{"compound": "Fe2MgNi3Sb3", "space_group": "P63mc", "method": "r²SCAN", "V/N [Å^3/atom]": 17.6}
{"compound": "La2Te5Yb2", "space_group": "Cmcm", "method": "r²SCAN", "V/N [Å^3/atom]": 35.0}